{"formula": "a regular N atom near the interface of Si3N4 on Si(001)", "case": "0.1 Å into the Si from interface 1, total charge +1, reaction: H in a bond of the channel → H on the interface's N", "xc": "HISS + transition-state theory with a kT/h prefactor", "remark": "one path at one site in one model; the products have a lower arrangement; not checked against measurements", "log10(k_rev/s⁻¹) with zero-point energy correction at 125 °C": -2.9, "log10(k_rev/s⁻¹) with zero-point energy correction at 400 °C": 3.8}